| Compound | Case | experimental value | Theory | Calculated direct band gap [eV] |
|---|---|---|---|---|
| alpha-rhombohedral B | -0.8% (10-10) biaxial strain | B (amorphous): smallest direct gap = 1.38 eV (film, from spectral dependence of imaginary permittivity, optical constants) | HSE06 | 2.365 |